Calculated properties

CdZn3O4 [Pm], -1% uniaxial strain along [010] by MACE-MPA-0 (machine-learned potential) -> strain energy 0.391 meV atom⁻¹, uniaxial tensile stress (negative in compression) -0.940 GPa
In4AlGaSe3S3 [Cm], +1% biaxial strain in the (001) plane by SevenNet-l3i5+D3(BJ) (machine-learned potential) (remark: doubtful: it relaxed to a cell whose proportions differ from the given one's by over 8%) -> strain energy 1.069 meV atom⁻¹, average in-plane stress (σ_xx + σ_yy)/2 (tensile > 0) 0.753 GPa
Sc5N4P [I4/m, No. 87], +2.25% biaxial strain in the (001) plane by PET-MAD-S 1.6 (machine-learned potential) -> strain energy 14.91 meV atom⁻¹, average in-plane stress (σ_xx + σ_yy)/2 (tensile > 0) 7.849 GPa
TaAs [I41md], -1.5% biaxial strain in the (001) plane by SevenNet-0+D3(BJ) (machine-learned potential) -> strain energy 6.027 meV atom⁻¹, average in-plane stress (σ_xx + σ_yy)/2 (tensile > 0) -3.656 GPa
2H-SiC [P63mc], +1.5% biaxial strain in the (0001) plane, other dimensions held by GFN1-xTB (tight binding) -> strain energy 7.958 meV atom⁻¹, average in-plane stress (σ_xx + σ_yy)/2 (tensile > 0) 7.279 GPa
CoZn [P-6m2, No. 187], +0.75% biaxial strain in the (0001) plane by CHGNet 0.3.0 (machine-learned potential) -> strain energy 0.947 meV atom⁻¹, average in-plane stress (σ_xx + σ_yy)/2 (tensile > 0) 1.671 GPa
NbMoN2 [P-3m1], -3% uniaxial strain along [0001], other dimensions held by PET-OMAD-S (machine-learned potential) -> strain energy 21.89 meV atom⁻¹, uniaxial tensile stress (negative in compression) -23.40 GPa
TiMoH [Cm], -1.6% biaxial strain in the (100) plane by MACE-MPA-0 (machine-learned potential) -> strain energy 5.862 meV atom⁻¹, average in-plane stress (σ_xx + σ_yy)/2 (tensile > 0) -5.029 GPa